{"formula": "Cs4KLiGa2F12", "sg": "R-3m, rhombohedral", "xc": "HSE06 hybrid DFT", "calculated electronic band gap [eV]": 8.69}
{"formula": "langasite-type Ca3Al3NbSi2O14", "xc": "r2SCAN meta-GGA", "calculated electronic band gap [eV]": 4.47}